First-principles data

Calculations on ordered In₁.₅Al₀.₅O₃ in Cm (at 4 GPa) with PET-OMAD-S+D3(BJ) (machine-learned potential) yield an atomic volume of 12.1 Å³/atom.